First-principles data

Task: estimate the r²SCAN result for Ga4PAs3 (Cm).
Answer: mean electron mass 0.07 electron masses
Experiment gives GaP0.25As0.75 (alloy, F-43m) an electron mass of 0.15 m_e (5.7e+18 carriers per cm³, 300 K, n-type, reflectivity and Faraday rotation).

Task: estimate the rev-vdW-DF2 result for Sn3GeO4 (P21).
Answer: mean electron mass 0.39 electron masses

Q: What does r²SCAN give for CO2 (P6222) (6 GPa)?
A: The mean electron mass is 1.18 electron masses.

Q: What does PBE give for Ca2ScVO6 (I4/m) (+1% biaxial strain in the (001) plane)?
A: The mean electron mass is 0.99 electron masses.